Computed values

Compound; Space group; System; Theory; Remark; Result
Mg2Cd3S3Se2; R3m; (11-20) surface, 4.1 Å film; HSE06; -; "mean distance to the nearest neighbour 2.449 Å; distance between the film's outermost nuclei 2.800 Å; shortest distance between two atoms 2.358 Å"
MnAuCs2Br6; I4/mmm, no. 139; (100) face, d_slab = 7.7 Å; HSE06; -; "mean distance to the nearest neighbour 2.689 Å; distance between the film's outermost nuclei 7.400 Å; shortest distance between two atoms 2.409 Å"
AcAt3; -; (0001) surface slab, ~12 Å thick, outermost At replaced by I; PBEsol; -; "mean distance to the nearest neighbour 3.367 Å; height between the outermost atoms 10.24 Å; distance from a replaced site to the nearest atom of the rest of the film 3.268 Å"
Sn2InPd8; Immm, no. 71; (001) face, d_slab = 18.2 Å; r2SCAN; -; "mean distance to the nearest neighbour 2.700 Å; distance between the film's outermost nuclei 16.45 Å; shortest distance between two atoms 2.632 Å"
NiCoFeMn; I-4m2, no. 119; (100) face, d_slab = 5.2 Å; PBEsol; -; "mean distance to the nearest neighbour 2.418 Å; distance between the film's outermost nuclei 3.965 Å; shortest distance between two atoms 2.375 Å"
ScAsSe; Pnma; (001) surface, 13.6 Å film; HSE06; -; "mean distance to the nearest neighbour 2.605 Å; distance between the film's outermost nuclei 12.70 Å; shortest distance between two atoms 2.500 Å"
Sc4Rh2AuCu; R-3m; (10-10) surface, 6.6 Å film; r2SCAN; -; "mean distance to the nearest neighbour 2.677 Å; distance between the film's outermost nuclei 5.263 Å; shortest distance between two atoms 2.520 Å"
NaRb2As; P63/mmc, no. 194; (11-20) face, d_slab = 10.8 Å; HSE06; -; "mean distance to the nearest neighbour 3.206 Å; distance between the film's outermost nuclei 8.823 Å; shortest distance between two atoms 2.850 Å"
GeSiS3; P21/c; sheet, 2 layers; r2SCAN+rVV10; -; "mean distance to the nearest neighbour 2.179 Å; height between the outermost atoms 13.66 Å; mean spacing of the layers 6.790 Å"
AgLa2As; Cmcm, no. 63; (110) face, d_slab = 8.0 Å; r2SCAN; -; "mean distance to the nearest neighbour 2.915 Å; distance between the film's outermost nuclei 6.505 Å; shortest distance between two atoms 2.777 Å"
Mn2YSi; R3m, no. 160; (11-20) face, d_slab = 9.6 Å; PBEsol; doubtful; "mean distance to the nearest neighbour 2.407 Å; distance between the film's outermost nuclei 8.001 Å; shortest distance between two atoms 2.163 Å"
CaRhSi; P4/nmm; (101) surface, 14.0 Å film; r2SCAN; -; "mean distance to the nearest neighbour 2.550 Å; distance between the film's outermost nuclei 13.50 Å; shortest distance between two atoms 2.301 Å"
Sn6CuLa2; Amm2, no. 38; (010) face, d_slab = 8.9 Å; r2SCAN; -; "mean distance to the nearest neighbour 2.835 Å; distance between the film's outermost nuclei 7.590 Å; shortest distance between two atoms 2.537 Å"
CrLiKO4; I-4, no. 82; (100) face, d_slab = 13.8 Å; HSE06; -; "mean distance to the nearest neighbour 1.825 Å; distance between the film's outermost nuclei 12.65 Å; shortest distance between two atoms 1.606 Å"
ordered InAs0.4Sb0.6; C2/m, no. 12; (100) face, d_slab = 11.9 Å; PBEsol; doubtful: the cells may differ in a second way, such as a distortion that only some of them made, so their differences needn't come from the stated change; mean distance to the nearest neighbour 2.791 Å
CuAg8; R-3, no. 148; (0001) face, d_slab = 13.8 Å; r2SCAN; -; "mean distance to the nearest neighbour 2.819 Å; distance between the film's outermost nuclei 11.57 Å; shortest distance between two atoms 2.811 Å"
ZrCd3; Pm-3m; (111) surface, 10.0 Å film; r2SCAN; -; "mean distance to the nearest neighbour 2.956 Å; distance between the film's outermost nuclei 7.961 Å; shortest distance between two atoms 2.948 Å"
ZnNiTi4; P4/mmm, no. 123; (110) face, d_slab = 8.4 Å; r2SCAN; -; "mean distance to the nearest neighbour 2.597 Å; distance between the film's outermost nuclei 6.263 Å; shortest distance between two atoms 2.450 Å"
Cd2MgTe3; Cc, no. 9; (010) face, d_slab = 20.6 Å; HSE06; -; "mean distance to the nearest neighbour 2.790 Å; distance between the film's outermost nuclei 18.90 Å; shortest distance between two atoms 2.737 Å"
Ni2AuCu8; C2/m; (001) surface, 16.5 Å film; r2SCAN; -; "mean distance to the nearest neighbour 2.462 Å; distance between the film's outermost nuclei 15.98 Å; shortest distance between two atoms 2.411 Å"
Al3ZnPt4; I4/mmm, no. 139; (100) face, d_slab = 6.0 Å; r2SCAN; -; "mean distance to the nearest neighbour 2.536 Å; distance between the film's outermost nuclei 4.727 Å; shortest distance between two atoms 2.465 Å"
Ni3CoFe; Cmcm, no. 63; (001) face, d_slab = 13.9 Å; PBEsol; -; "mean distance to the nearest neighbour 2.415 Å; distance between the film's outermost nuclei 12.10 Å; shortest distance between two atoms 2.367 Å"
HgP2; P43212; (001) surface, 9.8 Å film; PBEsol; -; "mean distance to the nearest neighbour 2.276 Å; distance between the film's outermost nuclei 7.679 Å; shortest distance between two atoms 2.176 Å"
SnCsFBr2; P21/m, no. 11; (010) face, d_slab = 13.1 Å; HSE06; -; "mean distance to the nearest neighbour 2.511 Å; distance between the film's outermost nuclei 11.78 Å; shortest distance between two atoms 2.026 Å"